Calculated properties

PBE gives orthorhombic NbMo (#65) an electronic DOS in a window of about ±0.2 eV centered on the Fermi energy of 0.603 states/eV per atom and a mean carrier speed at the Fermi energy of 7.932 10⁵ m/s.
PBE gives monoclinic FeCo3 (#10) an electronic DOS in a window of about ±0.2 eV centered on the Fermi energy of 0.995 states/eV per atom, a spin polarisation in the vicinity of the Fermi level of -56.85 % and a largest on-site spin moment of 2.492 Bohr magnetons.
WC gives cubic Li2PdGa (#216) an electronic DOS in a window of about ±0.2 eV centered on the Fermi energy of 0.358 states/eV per atom and a mean carrier speed at the Fermi energy of 8.595 10⁵ m/s.
r²SCAN predicts that the (110) surface of PtGa4 (Ccce) (7.6 Å film) (remark: doubtful) has an electronic DOS in a window of about ±0.2 eV centered on the Fermi energy of 0.361 states/eV per atom.
PBE gives the (001) surface of Pd (Fm-3m) (9.8 Å film) an electronic DOS in a window of about ±0.2 eV centered on the Fermi energy of 2.192 states/eV per atom.
LDA predicts that B1 vanadium carbide(001) (4.1 Å film) has an electronic DOS in a window of about ±0.2 eV centered on the Fermi energy of 0.517 states/eV per atom.
LDA predicts that tetragonal TaNbC2 (#123) has an electronic DOS in a window of about ±0.2 eV centered on the Fermi energy of 0.335 states/eV per atom and a mean carrier speed at the Fermi energy of 8.684 10⁵ m/s.
PBEsol predicts that monoclinic HfTi (#8) has an electronic DOS in a window of about ±0.2 eV centered on the Fermi energy of 1.040 states/eV per atom.
PBE gives the (100) surface of C54 TiSi2 (Fddd) (3.6 Å film) an electronic DOS in a window of about ±0.2 eV centered on the Fermi energy of 0.646 states/eV per atom.
r²SCAN predicts that orthorhombic HfZrC(100) (#31) (5.0 Å film) has an electronic DOS in a window of about ±0.2 eV centered on the Fermi energy of 0.648 states/eV per atom.
PBE gives the (10-10) surface of PtTe2 (P-3m1) (14.0 Å film) an electronic DOS in a window of about ±0.2 eV centered on the Fermi energy of 0.388 states/eV per atom.
r²SCAN predicts that NiAuSn2 (P-3m1) has an electronic DOS in a window of about ±0.2 eV centered on the Fermi energy of 0.457 states/eV per atom and a mean carrier speed at the Fermi energy of 7.361 10⁵ m/s.
PBE+D3(BJ) gives monoclinic NbWN2Cl2 (#8) an electronic DOS in a window of about ±0.2 eV centered on the Fermi energy of 0.305 states/eV per atom.
r²SCAN predicts that the (110) surface of HfPtBi (I4mm) (7.2 Å film) has an electronic DOS in a window of about ±0.2 eV centered on the Fermi energy of 0.670 states/eV per atom.
LDA gives a (010)-cut slab of TiGeSi (about 8 Å thick (on the ordered crystal's own axes), with Ta for the outermost Ge) an electronic DOS in a window of about ±0.2 eV centered on the Fermi energy of 0.737 states/eV per atom.
PBEsol predicts that orthorhombic TiTaMo2 (#44) has an electronic DOS in a window of about ±0.2 eV centered on the Fermi energy of 0.853 states/eV per atom and a mean carrier speed at the Fermi energy of 4.351 10⁵ m/s.
LDA gives orthorhombic Mg2LaNi(001) (#63) (4.1 Å film) an electronic DOS in a window of about ±0.2 eV centered on the Fermi energy of 0.947 states/eV per atom.
PW91+SOC gives MoPt2-type VPt2(110) (8.9 Å film) an electronic DOS in a window of about ±0.2 eV centered on the Fermi energy of 1.191 states/eV per atom.
MS2 predicts that a (110)-cut slab of HfRu (about 9 Å thick) has an electronic DOS in a window of about ±0.2 eV centered on the Fermi energy of 0.584 states/eV per atom.
r²SCAN gives the (110) surface of B2 CoAl (Pm-3m) (9.9 Å film) an electronic DOS in a window of about ±0.2 eV centered on the Fermi energy of 0.509 states/eV per atom.
r²SCAN gives hexagonal RuPt(11-20) (#187) (5.5 Å film) an electronic DOS in a window of about ±0.2 eV centered on the Fermi energy of 1.593 states/eV per atom.
r²SCAN predicts that monoclinic cobalt monogermanide(100) (5.6 Å film) has an electronic DOS in a window of about ±0.2 eV centered on the Fermi energy of 0.706 states/eV per atom.
PBEsol gives trigonal NbSi3C4(11-20) (#156) (4.7 Å film) an electronic DOS in a window of about ±0.2 eV centered on the Fermi energy of 0.244 states/eV per atom.
PBE predicts that rhombohedral PdFe(11-20) (#166) (6.8 Å film) has an electronic DOS in a window of about ±0.2 eV centered on the Fermi energy of 1.015 states/eV per atom, a spin polarisation in the vicinity of the Fermi level of -56.41 % and a largest on-site spin moment of 3.044 Bohr magnetons.
PBE predicts that a (100)-oriented surface of orthorhombic manganese arsenide (MnAs) (#62) (10.8 Å film) has an electronic DOS in a window of about ±0.2 eV centered on the Fermi energy of 0.543 states/eV per atom, a spin polarisation in the vicinity of the Fermi level of -28.79 % and a largest on-site spin moment of 3.147 Bohr magnetons.
r²SCAN predicts that the (010) surface of ZrTiSi2 (Pmn21) (6.8 Å film) has an electronic DOS in a window of about ±0.2 eV centered on the Fermi energy of 0.465 states/eV per atom.
AM05 predicts that a (001)-cut slab of Fe2Ni3 (about 13 Å thick ({110} on the underlying cubic axes), with Pt for the outermost Ni) has an electronic DOS in a window of about ±0.2 eV centered on the Fermi energy of 0.963 states/eV per atom, a spin polarisation in the vicinity of the Fermi level of -64.42 % and a largest on-site spin moment of 2.876 Bohr magnetons.
PBEsol gives R8 germanium (#148) an electronic DOS in a window of about ±0.2 eV centered on the Fermi energy of 0.143 states/eV per atom.
PBE predicts that hexagonal PtAu(11-20) (#187) (9.7 Å film) (remark: doubtful) has an electronic DOS in a window of about ±0.2 eV centered on the Fermi energy of 0.639 states/eV per atom.
PBEsol gives a (100)-cut slab of TaW (about 11 Å thick) an electronic DOS in a window of about ±0.2 eV centered on the Fermi energy of 0.953 states/eV per atom.
PBEsol predicts that WC-type vanadium nitride(11-20) (#187) (6.8 Å film) has an electronic DOS in a window of about ±0.2 eV centered on the Fermi energy of 0.668 states/eV per atom.
LDA predicts that a (110)-cut slab of rhodium aluminide (RhAl) (about 8 Å thick, with Ti for the outermost Al) has an electronic DOS in a window of about ±0.2 eV centered on the Fermi energy of 0.779 states/eV per atom.